Calculated properties

Within BEEF-vdW, on RPBE's structures, the (100) surface of AlFe6Si (P4/mmm, tetragonal) (remark: relaxed again to a c axis 7% longer than its try's) is found to have a H adsorption energy (BEEF-vdW) of -0.67 eV, a S adsorption energy (BEEF-vdW) of -2.59 eV and an E_ads(H) − E_ads(S) (BEEF-vdW) of 1.91 eV.